Computed values

compound, case, functional, remark, net Bader charge of the silicon atom in the ground state [e], "Bader charge on Si in the core-hole state, including the charge of the hole [e]", increase in the adsorbate's Bader electron population with the core hole (an overestimate of the charge transfer)
"(OH + H)/Si(100)-(2×1) (one pair per dimer, all OH on one side of the row)", "Si atom (in SiH2; bonded to 2 H, and to O and Si of the surface) of reacted SiH2 (turned into H3OSi (with OH from the slab, on Si)), 0.85 nm⁻² coverage", r2SCAN on r2SCAN+rVV10 geometries, "the surface is metastable, as it has a lower form; other products may be lower", 2.26, 1.29, 1.17